## Fe5Co (P-3m1)
MEAM (force field) results
volume: 11.7 Å³/atom

## monoclinic SnPb7S4Se4 (P2/m, no. 10), neutral Se-on-S antisite (SeS) (site 2 of 3), 32-atom host supercell, chemical potentials taken from the elemental phases
GGA-PBEsol results
defect formation energy: -0.03 eV

## monoclinic VTiZr6N2 (Cm, no. 8)
GGA-PBEsol results
heat of formation: -0.74 eV/atom

## (010) orthorhombic TeSe surface (P212121, no. 19), thickness t = 6.6 Å
GGA-PBEsol results
electron affinity (EA): 4.18 eV

## orthorhombic SnSr2O4 (Cmce, no. 64), Ir on the Sn site (IrSn), 1 in every 4 substituted
vdW-DF2 results
remark: doubtful: it includes the strain energy of another functional's geometry
energy of substitution: 2.85 eV

## rhombohedral InGeTe (R-3m, no. 166), isolated sheet, 1 ML
r²SCAN+D3(BJ) results
valence band maximum below the vacuum level: 5.32 eV

## (110) cubic SnNiCoZr surface (F-43m, no. 216), thickness t = 6.6 Å
HSE results
remark: doubtful: it includes the strain energy of another functional's geometry
γ_surf: 1.56 J/m^2

## tetragonal Pd12Mn3Sb (P4/mmm, no. 123)
r²SCAN+rVV10 results
D(E) averaged from about 0.4 eV below to about 0.4 eV above EF: 0.675 states/eV per atom
near-EF spin polarization: -10.92 %
largest on-site spin moment: 4.293 μB

## triclinic Mo2CuZnO8 (P-1, no. 2)
r²SCAN results
largest on-site spin moment: 0.646 μB
median optical transition energy E_med: 5.443 eV

## Sr2ScO3F (P4/nmm), neutral F vacancy, 28-atom cell, from the pure elements
HSE results
remark: doubtful: it includes the strain energy of another functional's geometry
defect formation energy: 6.37 eV

## triclinic AgCN4H4 (P-1, no. 2), neutral H monovacancy (VH) (site 3 of 4), 40-atom host supercell
B3PW91 results
theoretical largest energy gap near the Fermi level: 3.186 eV
theoretical highest occupied to lowest unoccupied eigenvalue gap: 3.186 eV
net spin magnetisation per cell: 1 μB

## La2NTe (Cccm)
GGA-PBEsol results
D(E) averaged from about 0.4 eV below to about 0.4 eV above EF: 0.543 states/eV per atom